DFT results

With r²SCAN, we obtain for LiYb2Fe2N3 in C2/c a plasma frequency of 0.61 eV, a rms Fermi velocity of 1.16 ×10⁵ m/s, a resistivity times mean free path of 175 ×10⁻¹⁶ Ω m², a lowest plasma frequency of 0.41 eV, a highest plasma frequency of 0.78 eV and a resistivity times mean free path along best axis of 138 ×10⁻¹⁶ Ω m².
With r²SCAN, we obtain for Pd3AuGa4 in R3 a resistivity times mean free path along worst axis of 19.7 ×10⁻¹⁶ Ω m².
With r2SCAN+rVV10, we obtain for RuHBrCl6 in C2 a volume of 25.4 Å³ per atom.
With r²SCAN, we obtain for ZrPd2Au in I4/mmm a bulk modulus of 179 GPa.